{"compound": "amorphous InGaZnO₄", "system": "O atom (bonded to 2 Ga and 2 Zn; to 2 Ga and 1 Zn without the defect; 3.80 Å from the defect) at interstitial H (charge +1; as a hydroxyl; nearest metals Zn at 2.3 Å, Zn at 2.6 Å, Zn at 2.6 Å, Zn at 2.7 Å and Ga at 2.8 Å)", "method": "HSE06 on r2SCAN geometries", "remark": "such values missed their lab check; a learned potential made the glass", "quadrupole coupling C_Q of ¹⁷O [MHz]": 1.66}